{"formula": "CuCr2O4", "sg": "I41/amd", "xc": "r²SCAN+U", "calculated least direct gap [eV]": 0.68}
{"formula": "CaAs₂O₆", "sg": "P6₃/mcm", "xc": "HSE06 hybrid DFT", "calculated least direct gap [eV]": 5.95, "calculated band gap with spin-orbit coupling [eV]": 5.65}
{"formula": "HgCd₂Te₃", "sg": "Cc", "xc": "B3LYP", "calculated least direct gap [eV]": 0.92, "density [g/cm³]": 5.99, "energy above competing phases [meV/atom]": 3}
{"formula": "SrTe₂", "sg": "I4/mcm", "xc": "HSE06 hybrid DFT", "calculated least direct gap [eV]": 2.05}
{"formula": "AlSiCN", "sg": "Pmn2₁", "xc": "HSE06 hybrid DFT", "calculated least direct gap [eV]": 4.78}
{"formula": "Na₂MgSiO₄", "sg": "Pc", "xc": "HSE06 hybrid DFT", "calculated least direct gap [eV]": 5.77}
{"formula": "tetragonal BaTiO3", "sg": "P4mm", "xc": "HSE06 hybrid DFT", "calculated least direct gap [eV]": 3.89, "calculated band gap with spin-orbit coupling [eV]": 3.37, "density [g/cm³]": 6.00, "energy above competing phases [meV/atom]": -26, "measured": "smallest direct gap = 3.13 eV (tetragonal, single crystal, 298 K, from k^2 extrapolation, optical absorption edge), band gap = 3.4 eV (bulk), density = 6.016 g/cm³ (tetragonal perovskite, ceramic, X-ray (theoretical) density from measured unit cell volume, X-ray diffraction)"}
{"formula": "SrSn3Se4", "sg": "Pm", "xc": "HSE06 hybrid DFT", "calculated least direct gap [eV]": 1.02}
{"formula": "AgZn2GaTe4", "sg": "Cm", "xc": "HSE06 hybrid DFT", "calculated least direct gap [eV]": 0.60}
{"formula": "CaCoN", "sg": "P4₂/mmc", "xc": "HSE06 hybrid DFT", "calculated least direct gap [eV]": 0.74}
{"formula": "Cd₂Si₂AsP₃", "sg": "C2", "xc": "r²SCAN+rVV10", "calculated least direct gap [eV]": 1.46}
{"formula": "AgZn₂GaSe₄", "sg": "I4̄2m", "xc": "HSE06 hybrid DFT", "calculated least direct gap [eV]": 1.77, "calculated band gap with spin-orbit coupling [eV]": 1.68, "density [g/cm³]": 5.37, "energy above competing phases [meV/atom]": 8}
{"formula": "Cu2CdGeTe4", "sg": "I-42m", "xc": "r2SCAN meta-GGA", "calculated least direct gap [eV]": 0.16}
{"formula": "IrSb₆O₁₂", "sg": "R3̄", "xc": "HSE06 hybrid DFT", "calculated least direct gap [eV]": 1.41, "calculated band gap with spin-orbit coupling [eV]": 1.26}
{"formula": "Rb₃SeS₂", "sg": "P6̄2m", "xc": "HSE06 hybrid DFT", "calculated least direct gap [eV]": 2.36}
{"formula": "CuIn₃Sb₂Te₂", "sg": "P4̄m2", "xc": "HSE06 hybrid DFT", "calculated least direct gap [eV]": 0.54}
{"formula": "Ca2CuBe2P3", "sg": "P63/mmc", "xc": "r²SCANh", "calculated least direct gap [eV]": 1.54, "density [g/cm³]": 3.09, "energy above competing phases [meV/atom]": 28}
{"formula": "MnPt₃O₆", "sg": "Cmmm", "xc": "r²SCAN+U", "calculated least direct gap [eV]": 0.49}
{"formula": "Mg6SeS5", "sg": "C2/m", "xc": "HSE06 hybrid DFT", "calculated least direct gap [eV]": 3.62}
{"formula": "Ca₄V₂O₉", "sg": "P3̄c1", "xc": "HSE06 hybrid DFT", "calculated least direct gap [eV]": 3.68}
{"formula": "NiMnTiO₄", "sg": "P4₃22", "xc": "r²SCAN+U", "calculated least direct gap [eV]": 2.40}
{"formula": "Al₂SbAs", "sg": "P4̄m2", "xc": "HSE06 hybrid DFT", "calculated least direct gap [eV]": 1.33, "calculated band gap with spin-orbit coupling [eV]": 1.14}
{"formula": "KCuO", "sg": "I4/mmm", "xc": "r2SCAN meta-GGA", "calculated least direct gap [eV]": 1.72}
{"formula": "Ba₂TiOF₆", "sg": "Cc", "xc": "HSE06 hybrid DFT", "calculated least direct gap [eV]": 6.00, "calculated band gap with spin-orbit coupling [eV]": 6.00, "density [g/cm³]": 4.81, "energy above competing phases [meV/atom]": 11}